GaAlS3 (space group R3m)
functional: r²SCAN+rVV10
shear modulus: 28 GPa
Young's modulus: 71 GPa

PdTiF₆ (space group R3̄)
functional: r²SCAN
shear modulus: 22 GPa
Young's modulus: 49 GPa

Ba₄Sb₆O₁₉ (space group I23)
functional: r²SCAN
shear modulus: 58 GPa
Young's modulus: 147 GPa

Ca2Cu2Al (space group Immm)
functional: r²SCAN
shear modulus: 29 GPa
Young's modulus: 73 GPa